According to ωB97M-V//ωB97X-D3(BJ), the gas-phase abstraction Ru(dmbd)(CO)3 + O → Ru(CH3C(CH2)C(CH2)CH2)(CO)3 + OH (dmbd: 2,3-dimethylbutadiene) (remark: this method missed its lab check on activation energies; the saddle lies below the separated products) has a ΔH‡ (298 K, triplet path, vs. separated reactants) of -67.3 kJ/mol.